harmonic transition-state theory on r2SCAN+rVV10//rev-vdW-DF2 run on reaction Ru(cod)(CO)3* → Ru(cyclo[CCH2CH2CHCHCH2CH2CH])(CO)3* + H* on Ru(0001) precovered with 1.3 cod per nm², 1.59 nm² cell, cod: 1,5-cyclooctadiene (remark: the same calculation in rev-vdW-DF2 missed its lab check on clean surfaces' barriers; only an estimate, as no saddle converged; may be too fast, as any rise to the separated fragments isn't counted) finished: log10 of the reaction probability per collision from the gas (300 °C, if the layer doesn't block it) = 0.0
r2SCAN molecular dynamics run on hydroxylated monoclinic HfO2(-111), with 2.3 terminal OH, 2.3 bridging OH and 2.3 H2O per nm², one impact of a neutral 50 eV Ar atom, incident along the normal, aimed at a point 0.1 Å from the highest Hf atom, on a line that passes 1.78 Å from O 1.0 Å below the top and 0.10 Å from Hf 2.1 Å below the top, slab at 0 K, depths below the host's highest atom, negative above it (remark: the pseudopotentials make the closest collision's repulsion too high; one trajectory, not a mean) finished: distance from the projectile to its nearest atom (at 26.8 fs) = 1.67 Å, distance from the projectile to its nearest atom (at 34.1 fs) = 2.63 Å, distance from the projectile to its nearest atom (at 40.6 fs) = 3.09 Å, distance from the projectile to its nearest atom (at 47 fs) = 3.18 Å, distance from the projectile to its nearest atom (at 53.4 fs) = 3.38 Å
PBEsol at r2SCAN's lattice run on gallium nitride, F interstitial complexed with a Si atom occupying a Ga lattice site, charge 0, Cs symmetry, local vibrational mode: the highest of 10 found about its light atoms (remark: further local modes may be missing) finished: harmonic wavenumber = 821 cm-1
HSE06 ΔSCF on r2SCAN geometries run on alpha-quartz silica (P3221), K interstitial complexed with a C atom occupying an O lattice site, charge -1, atom: C with 3 Si at 1.75 to 1.76 Å, part of the defect (remark: such values missed their lab check) finished: core-level C 1s binding-energy shift (relative to C on Si's site at charge 0) = -11.53 eV
DFT (PBEsol) run on Si(100)-(2×1), with one H on each dimer atom, band of the antisymmetric deformation of CH3 bonded to C (2 modes per cell) at the reacting site after the step Si-H* + Si(nPr)(OMe)3 → Si-Si(nPr)(OMe)2* + MeOH, 1.2 nm² cell (remark: not checked against measurements; the product may have lower forms) finished: infrared intensity (per cell, field normal to the surface) = 3.3 km/mol
RPBE//rev-vdW-DF2 run on elementary step *SiBrCl2 → *SiBrCl + *Cl on tetragonal-phase MoSi2(110) with mixed Mo/Si termination (remark: not checked against measurements) finished: reaction energy (each species adsorbed separately) = -0.23 eV
ωB97M-V//r2SCAN+rVV10 run on ZrCl4 on Ge(111) whose top Ge atoms each carry one H, not dissociated, surface concentration 0.80E14 cm-2 (remark: not checked against measurements) finished: adsorption energy (negative if bound) = -0.50 eV
DD-PBE0 on HSE06 geometries run on c-indium(III) oxide, Ti atom occupying an In lattice site complexed with a C atom occupying an O lattice site, charge +2, spin 1/2, on the In site with 6 O at a mean 2.19 Å, about C1 symmetry, nucleus: O with 1 C at 1.37 Å and 1 Ti at 2.00 Å, 1.37 Å from the atom with the most spin finished: isotropic ¹⁷O hyperfine coupling a = -19.2 MHz, axial ¹⁷O hyperfine coupling b (A∥ = a + 2b) = -30.2 MHz, quadrupole coupling eQVzz/h of ¹⁷O = -5.58 MHz, net spin on the atom (in its Voronoi cell) = 0.178 electrons